Computed values

F on O's site in amorphous In-Ga-Zn oxide (In:Ga:Zn = 1:4:1), at an O site originally bonded to Ga at 1.82 Å, Ga at 2.03 Å, Ga at 2.18 Å, In at 2.34 Å by HSE06 (relaxed in HSE06) (remark: a learned potential made the glass; not checked against measurements; one site in one model) → reaction energy of filling the O vacancy (negative if favourable) (from ½F2, charge 0 when empty and +1 when filled, Fermi level at the conduction band minimum) -4.07 eV, reaction energy of filling the O vacancy (negative if favourable) (from ½F2, charge +2 when empty and +1 when filled, Fermi level at the conduction band minimum) -4.74 eV
Cl_O in amorphous In-Ga-Zn-O (In:Ga:Zn = 2:1:2), O site with d(O–Ga) = 1.82 Å and d(O–In) = 2.17, 2.27, 2.31 Å in the defect-free cell by r²SCAN (remark: a learned potential made the glass; not checked against measurements; one site in one model) → reaction energy of filling the O vacancy (negative if favourable) (from ½Cl2, charge +2 when empty and +1 when filled, Fermi level at the conduction band minimum) -1.55 eV
Cl_O in amorphous In-Ga oxide (In:Ga = 1:5), O site, d(Ga–O) = 1.87, 1.91, 1.92 Å in the defect-free cell by HSE (remark: a learned potential made the glass; not checked against measurements; one site in one model; includes a lasting rearrangement of the glass) → reaction energy of filling the O vacancy (negative if favourable) (from ½Cl2, charge 0 when empty and +1 when filled, Fermi level at the conduction band minimum) -1.67 eV, reaction energy of filling the O vacancy (negative if favourable) (from ½Cl2, charge +2 when empty and +1 when filled, Fermi level at the conduction band minimum) -1.37 eV
N_O in amorphous Ga-Zn oxide (Ga:Zn = 2:1), 3-fold O site, pre-defect distances 1.82/1.95 Å to Ga and 1.98 Å to Zn by DD-PBE0 (remark: a learned potential made the glass; not checked against measurements, and a related check on crystals missed; one site in one model) → reaction energy of filling the O vacancy (negative if favourable) (from ½N2, charge 0 when empty and -1 when filled, Fermi level at the conduction band minimum) -0.87 eV, reaction energy of filling the O vacancy (negative if favourable) (from ½N2, charge +2 when empty and -1 when filled, Fermi level at the conduction band minimum) -2.74 eV
Cl_O in amorphous In-Ga-Zn-O (In:Ga:Zn = 4:2:3), O site, d(In–O) = 2.05, 2.10, 2.11 Å in the defect-free cell by r²SCAN (remark: a learned potential made the glass; not checked against measurements; one site in one model; includes a lasting rearrangement of the glass) → reaction energy of filling the O vacancy (negative if favourable) (from ½Cl2, charge 0 when empty and +1 when filled, Fermi level at the conduction band minimum) -2.24 eV, reaction energy of filling the O vacancy (negative if favourable) (from ½Cl2, charge +2 when empty and +1 when filled, Fermi level at the conduction band minimum) -2.19 eV
substitutional F at the O site in amorphous InGaZnO<sub>4</sub>, original O-site coordination: 1 Ga + 2 Zn at 1.83, 1.93 and 1.96 Å, respectively by HSE (remark: a learned potential made the glass; not checked against measurements; one site in one model; includes a lasting rearrangement of the glass) → reaction energy of filling the O vacancy (negative if favourable) (from ½F2, charge 0 when empty and +1 when filled, Fermi level at the conduction band minimum) -4.78 eV, reaction energy of filling the O vacancy (negative if favourable) (from ½F2, charge +2 when empty and +1 when filled, Fermi level at the conduction band minimum) -4.17 eV